Calculated properties

[HSE06] Ca2Ti3PbO10 [P-1] (remark: doubtful: it includes the strain energy of another functional's geometry): energy of mixing from CaTi2O5 and CaPb2O5 in the P-1 structure = 2.640 meV/atom